First-principles data

| Formula | Case | Theory | Remark | Molecular adsorption energy (negative if bound) [eV] |
|---|---|---|---|---|
| hydroxylated m-ZrO₂(1̄11) slab carrying 4.5 bridging OH per nm² | bis(acetylacetonato)dicarbonylruthenium adsorbed, 1.33 nm² surface unit cell | rev-vdW-DF2//r²SCAN+rVV10 | not checked against measurements; crowded by its periodic images; includes a rearrangement of the surface; the adsorbed molecule has a nearly broken bond | -1.64 |